According to r²SCAN+rVV10, Ba6AsSe2Br3 (C2/m) has a Ba 5p orbital occupancy per atom of 5.9, a Ba 5p-band center vs. E_F (occupied states) of -14.84 eV, an As 4s orbital occupancy per atom of 1.8, an As 4s-band center vs. E_F (occupied states) of -10.17 eV, an As 4p orbital occupancy per atom of 5.0 and an As 4p-band center vs. E_F (occupied states) of -2.27 eV.
At the DFT-r2SCAN level, Zr2Ti2Co2In5 (P2/m) shows a heat of formation of -0.34 eV per atom.
According to DFT-r2SCAN, Sr3Cu4Si4 (Immm) has a hyperbolic window width of 0.23 eV and an avg. Im ε_inter for λ from 800 to 2500 nm of 24.
At the DFT-r2SCAN level, Ag8Si (I4/mmm) shows an Ag 4d PDOS at E_F (states/eV/Ag atom) of 0.045 and a Si 3p PDOS at E_F (states/eV/Si atom) of 0.68.
At the DFT-r2SCAN level, Mn5AuS8 (F-43m) shows a Fermi-level density of states of 0.45 per eV per atom.
According to DFT-r2SCAN, KCa3SbO6 (R-3c) has a ΔE_hull of 82 meV per atom, a cohesion energy of 4.93 eV per atom, a density of 4.15 g/cm³ and a SOC-corrected formation energy of -2.500 eV per atom.
At the DFT-r2SCAN level, SrAl2Sn2 (P-3m1) shows a volume-normalized absorption cross section of a small nanosphere in water (400–700 nm) of 7.2 μm²/μm³ and a volume-normalized absorption cross section of a small nanosphere in water (700–1350 nm) of 1.3 μm²/μm³.
At the r²SCAN+rVV10 level, K2TcI4Cl2 (C2/m) shows a Cl-site V_zz of 14.0 ×10²¹ V/m², a η_Q(Cl) of 0.00, an absolute value of the nuclear quadrupole coupling constant of chlorine of 27.7 MHz and a frequency of the uppermost Cl NQR line of 13.8 MHz.
According to DFT-HSE06, C24H20I2N4O10 (P-1) has a calculated lowest direct bandgap of 2.22 eV, a calculated electronic band gap E_g with SOC included of 2.15 eV and a calculated direct gap E_g,dir with spin-orbit coupling included of 2.17 eV.
At the DFT-r2SCAN level, SrIr2Al5 (Immm) shows a bulk modulus K of 65 GPa.
According to r²SCAN+U+rVV10, TlCuSbBr6 (C2) has a mean Bader atomic volume of thallium of 32.0 Å^3, a mean Bader atomic volume of copper of 12.4 Å^3, a mean Bader atomic volume of antimony of 20.7 Å^3 and a mean Bader atomic volume of bromine of 37.4 Å^3.
At the DFT-r2SCAN level, NdPdAs (P63/mmc) shows a nearest-neighbour Pd–As distance of 2.51 angstrom and a nearest-neighbour Nd–Pd distance of 3.19 angstrom.
According to DFT-r2SCAN, La2PtAg (P21/m) has an interband ε_2 at 3 eV of 9.8 and an interband ε_2 at 5 eV of 6.4.
According to DFT-r2SCAN, silicon dioxide (C2221) has a Si 3p orbital occupancy per atom of 0.9, a Si 3p-band center vs. VBM (occupied states) of -4.62 eV, an O 2p orbital occupancy per atom of 5.2 and an O 2p-band center vs. VBM (occupied states) of -2.73 eV.
At the DFT-r2SCAN level, Y8P3Se4S (R-3m) shows an unscreened Drude ħω_p of 3.92 eV, a lowest unscreened intraband plasma energy over electric-field directions of 3.29 eV, a ħω of the lowest plasmon of 2.05 eV, a photon-energy span of the clear window above the plasmon of 0.00 eV, a plasmonic FOM (−Re ε/Im ε) at 633 nm of 0.30 and a solar absorptance α_s (opaque) of 50 %.
According to DFT-r2SCAN, LaRh2Al9 (P6/mmm) has an interband ε_2 at 0.5 eV of 44, an interband ε_2 at 0.75 eV of 23, an interband ε_2 at 1 eV of 23, an interband ε_2 at 1.25 eV of 28, an interband ε_2 at 1.5 eV of 40 and an interband ε_2 at 2 eV of 36.